Calculated properties

| Compound | Symmetry | Functional | Remark | Result |
|---|---|---|---|---|
| Lu6FeSb2 | P-62m, hexagonal | r2SCAN | - | Fermi-level DOS projected onto Lu 5d orbitals (per eV per Lu atom) 0.66; Fermi-level DOS projected onto Lu 4f orbitals (per eV per Lu atom) 0.002; Fermi-level DOS projected onto Fe 3d orbitals (per eV per Fe atom) 0.27; Fermi-level DOS projected onto Sb 5s orbitals (per eV per Sb atom) 0.011; Fermi-level DOS projected onto Sb 5p orbitals (per eV per Sb atom) 0.10 |
| FeRh4Si2 | R-3m, rhombohedral | r2SCAN | metallic, and in good metals electrons carry most of the heat | electronic thermal conductivity at 300 K from the Wiedemann–Franz law (PBEsol) 73 W/mK; bulk-to-shear modulus ratio 2.39; longitudinal speed of sound 6.23 km s⁻¹; transverse sound velocity 3.23 km s⁻¹; average speed of sound 3.61 km s⁻¹; θD 450 K; lower limit of lattice thermal conductivity 1.2 W/mK |